| Compound | Symmetry | System | Functional | Remark | Result |
|---|---|---|---|---|---|
| Zr$_{2}$PtGa$_{2}$ intermetallic | P4/mbm | (100) slab, d$_{slab}$ = 16.2 Å | DFT (r2SCAN) | - | electron work function 3.64 eV |
| Ti$_{3}$Pd$_{3}$Ge$_{2}$Si | P$\bar{6}$2m | - | r2SCAN-L | - | formation energy per atom -0.66 eV per atom |
| TaNi$_{5}$ intermetallic | Cmmm | Ti$_\text{Ta}$ center, 1 in every 6 substituted | DFT (r2SCAN) | - | lattice parameter a 3.586 Å; lattice parameter b 10.60 Å; c-axis lattice parameter 3.606 Å; ⟨d$_{NN}$⟩ (dopant site, 12-fold coordination) 2.527 Å; per-atom volume change ΔV/V$_{0}$ -0.581 % |
| PdPS | P213 | (001) surface, 5.8 Å film | PBEsol+DMFT | - | maximum long-time d-shell magnetic moment in the paramagnetic phase 0.039 μ_B; largest instantaneous d-electron local moment 0.886 μ_B; quasiparticle mass renormalization 1.031 |
| MgZn$_{2}$Se$_{2}$Te | Cm | (010) slab, d$_{slab}$ = 8.3 Å | MS0 | - | E$_{vac}$ − E$_{CBM}$ 3.30 eV |
| 1T-VS2 | P-3m1 | - | rVV10 | - | magnetization M 0.19 μB/atom |
| Ag$_{2}$SbTe$_{2}$Se | Cm | neutral V$_\text{Se}$ center, 36-atom simulation cell | HSE12s | doubtful: the average over energy may be far from the value at the Fermi level itself, and can even change the other way | near-Fermi-level density of states (DOS, window half-width ≈ 0.4 eV) 0.454 states/eV per atom |
| silver zinc indium selenide (AgZnInSe$_{3}$) | Cm | (010) slab, d$_{slab}$ = 6.2 Å | BEEF-vdW | - | calculated band gap 1.20 eV |